{"formula": "TiN(100) (clean surface)", "case": "surface Ti atom (bonded to 5 N, and to C of the adsorbate; level with the adsorbate-free surface's top heavy atom) beside intact adsorbed 1,3-dimethylimidazol-2-ylidene, θ = 0.86 nm⁻²", "xc": "r2SCAN on r2SCAN+rVV10 geometries", "remark": "the hole is probably overscreened in this small cell", "final-state Bader charge of Ti, including the core-hole charge [e]": 1.48}